First-principles data

Compound, Space group, System, Method, Result
Pb2Mg2S3Se, Pmm2, -, HSE06, lowest optical-branch frequency at the BZ center (negative for an imaginary mode) -55.03 cm-1
ordered In₀.₂₅Ga₀.₂₅Al₀.₅Sb, P-4m2, -, PBEsol+D3, lowest optical-branch frequency at the BZ center (negative for an imaginary mode) 40.40 cm-1
YLa₂Mg, P4mm, "biaxial ε_∥ = -1.6%, (001) plane", HSE06, lowest optical-branch frequency at the BZ center (negative for an imaginary mode) 65.57 cm-1
MgZn3Te4, Pm, -, r2SCAN, lowest optical-branch frequency at the BZ center (negative for an imaginary mode) 40.98 cm-1; mean clamped-ion dielectric constant 6.929; directionally averaged long-wavelength refractive index 2.632